Simulation summary

When the (010) 180° domain wall in orthorhombic Pca21 HfO2 (with the tetragonal pattern reversed and the polar layers shifted by half a cell, strained across the polar axis by 0% along a and +3% along b) is calculated with r²SCAN+rVV10, the d_mean(Hf) inside a domain is 2.157 Å, the ⟨d(Hf)⟩ at the DW is 2.167 Å and the mean hafnium bond length at the transition state of the moving domain wall is 2.192 Å.